Formula & Symmetry & Functional & E_f [eV atom⁻¹] \\
\hline
titanium oxide Ti8O & P-3m1 & r2SCAN & -0.68 \\
La2Re2Si2C & C2/m & r2SCAN & -0.61 \\